crystal; symmetry; case; functional; result
ordered Hf0.5Zr0.5Ir2; F-43m; -; MS-B86bl; density of states within about 0.4 eV of the Fermi level 0.926 states/eV per atom
zirconium vanadium copper germanide (ZrVCu2Ge4); P4mm; substitutional In on the Ge site (In_{Ge}) (next to 4 Cu and 4 V), on 1 of 16 sublattice sites; DFT-r2SCAN; density of states within about 0.4 eV of the Fermi level 0.332 states/eV per atom
lanthanum scandium platinum silicide (La2ScPt3Si4); P-4m2; neutral Pt-on-Si antisite defect (Pt_{Si}) (site 2 of 3), supercell size: 30 atoms; DFT-PBEsol; density of states within about 0.4 eV of the Fermi level 0.509 states/eV per atom
zirconium aluminum nitride (Zr3AlN); Cmcm; substitutional Hf on the Zr site (Hf_{Zr}) (14-fold site), on 1 of 18 sublattice sites; optB88-vdW; density of states within about 0.4 eV of the Fermi level 0.624 states/eV per atom
intermetallic ZrNi4In; F-43m; substitutional Al on the In site (Al_{In}), on 1 of 4 sublattice sites; DFT-PBEsol; density of states within about 0.4 eV of the Fermi level 0.824 states/eV per atom
TaW4Ge2Si8; I4/mmm; Ga substituting for Ge, 12.5% Ga; r²SCAN+rVV10+SOC; density of states within about 0.4 eV of the Fermi level 0.166 states/eV per atom
intermetallic Ti2RhPtGa2; P-6m2; substitutional Nb on the Ti site (Nb_{Ti}), dopant: Nb, 16.7%; LAK; density of states within about 0.4 eV of the Fermi level 0.537 states/eV per atom
RhPt3Cu12; P4/mmm; -; TPSS; density of states within about 0.4 eV of the Fermi level 0.586 states/eV per atom
intermetallic Ti8Ta2Rh; P-1; substitutional Mn on the Ti site (Mn_{Ti}) (next to 1 Rh, 1 Ta and 9 Ti), on 1 of 24 sublattice sites; DFT-r2SCAN; density of states within about 0.4 eV of the Fermi level 1.174 states/eV per atom
intermetallic CaPdIn; P31m; substitutional Li on the Pd site (Li_{Pd}) (next to 3 Ca and 6 In), on 1 of 9 sublattice sites; HSEsol; density of states within about 0.4 eV of the Fermi level 0.392 states/eV per atom
Sn2Si6C7Ge; R3m; -; HSEsol; density of states within about 0.4 eV of the Fermi level 0.079 states/eV per atom
copper indium iron selenide (Cu2InFeSe4); I-42m; -; mTASK; "density of states within about 0.4 eV of the Fermi level 0.193 states/eV per atom; spin polarisation near the Fermi level -27.23 %; largest spin moment on one atom 3.863 μB"
intermetallic Ta2Rh3; Fdd2; -; DFT-HSE06; density of states within about 0.4 eV of the Fermi level 0.448 states/eV per atom
Ni5Cu7; P3m1; -; DFT-r2SCAN; "density of states within about 0.4 eV of the Fermi level 0.723 states/eV per atom; spin polarisation near the Fermi level -51.36 %; largest spin moment on one atom 0.636 μB"
ordered Hf0.25Zr0.25Ti0.5N; R-3m; substitutional W on the Hf site (W_{Hf}), on 1 of 4 sublattice sites; DFT-PBEsol; density of states within about 0.4 eV of the Fermi level 0.381 states/eV per atom
intermetallic Cu6Zn6In; C2/m; neutral missing Zn atom (v_{Zn}) (site 1 of 3), supercell size: 26 atoms; DFT-r2SCAN; density of states within about 0.4 eV of the Fermi level 0.260 states/eV per atom
Sc2AsSe; R-3m; -; DFT-HSE06; density of states within about 0.4 eV of the Fermi level 0.333 states/eV per atom
scandium titanium nitride (Sc3Ti5N8); R-3m; neutral missing N atom (v_{N}) (next to 3 Sc and 3 Ti), supercell size: 32 atoms; DFT-PBEsol; density of states within about 0.4 eV of the Fermi level 0.355 states/eV per atom
Y8Ge3PS4; R-3m; neutral Ge interstitial (Ge_{i}), supercell size: 32 atoms; r²SCAN+SOC; density of states within about 0.4 eV of the Fermi level 0.224 states/eV per atom
YScRhNi; F-43m; -; DFT-PBEsol; density of states within about 0.4 eV of the Fermi level 0.619 states/eV per atom
ordered Hf0.5Ti0.5S1.25Se0.75; Pm; substitutional Te on the Se site (Te_{Se}) (site 1 of 3), on 1 of 6 sublattice sites; rVV10; density of states within about 0.4 eV of the Fermi level 0.247 states/eV per atom
ordered ScSe0.5S0.5; P63/mmc; substitutional P on the Se site (P_{Se}), on 1 of 8 sublattice sites; HSE03; density of states within about 0.4 eV of the Fermi level 0.307 states/eV per atom
MgSc2Sn; P4/mmm; Al substituting for Sn, 1 in 8; DFT-r2SCAN; density of states within about 0.4 eV of the Fermi level 0.880 states/eV per atom
AlB2-type magnesium diboride; -; substitutional Zr on the Mg site (Zr_{Mg}), on 1 of 24 sublattice sites; BEEF-vdW; density of states within about 0.4 eV of the Fermi level 0.215 states/eV per atom